compound, system, method, remark, φ (uncoated substrate) [eV]
pristine Mo(110), "ordered monolayer of the carboxylic acid C13H10O2 (R-COOH → RCOO* + ½ H2, R = biphenyl-4-yl), 4.09 molecules per nm², 2 per cell", r2SCAN+rVV10 on rev-vdW-DF2 geometries, not checked against measurements, 4.77
pristine Cu(100), "ordered monolayer of the phosphonic acid C18H39O3P (R-PO(OH)2 → RPO3H* + ½ H2, R = octadecyl), 5.26 molecules per nm², 2 per cell", rev-vdW-DF2, not checked against measurements, 4.82
pristine Ta(110), "ordered monolayer of the phosphonic acid C12H27O3P (R-PO(OH)2 → RPO3* + H2, R = dodecyl), 5.21 molecules per nm², 2 per cell", optB88-vdW on rev-vdW-DF2 geometries, not checked against measurements; noisy by about 0.05 eV, 4.99